| Compound | Symmetry | System | Theory | Remark | Fermi level above EV at which the stable charge state changes between -1 and -3, with -2% biaxial strain in the (001) plane [eV] |
|---|---|---|---|---|---|
| monoclinic HfO2 | P21/c, No. 14 | F(O)-Ba(Hf) complex, lowest-energy structure taken separately for each charge | HSE06 | its two charges lie on unlike sites or axes; it may have changed its form; not checked against measurements | 5.684 |